Calculated properties

| compound | symmetry | system | method | result |
|---|---|---|---|---|
| IrInS$_{4}$ | No. 10 | cell parameters taken from IrAuS$_{4}$ | DFT-r2SCAN | mean distance to the nearest neighbour 2.326 Å; mean distance from the In site to its 4 nearest neighbours 2.501 Å |
| Ti$_{5}$Mo$_{3}$ | No. 123 | uniaxially strained by -2.25% along [001], zero transverse strain | DFT-HSE06 | density of states within about 0.2 eV of the Fermi level 0.943 states/eV per atom |